Q: What does rev-vdW-DF2 give for the band of the O-H stretch of OH bonded to Si (one mode per cell) at the reacting site before the step O-H* + HfCl4 → O-HfCl3* + HCl on dried non-crystalline SiO2 with strained, surface-exposed Si and an areal density of 1.4 free OH per nm² (A_cell = 1.5 nm²) (remark: one small patch, and a learned potential made the glass)?
A: The mean length of the stretching bonds is 0.970 Å.

Task: estimate the DFT (PBEsol) result for the band of the antisymmetric Ge-H stretch of GeH3 bonded to Ge (4 modes per cell) at the reacting site after the step Ge2H6(g) → GeH3* + GeH3* (at neighbouring atoms of two dimers in one row (bare Ge and bare Ge)) on otherwise H-passivated Si(001)-(2×1) surface (A_cell = 2.4 nm²) (remark: the product may have lower forms).
Answer: mean length of the stretching bonds 1.537 Å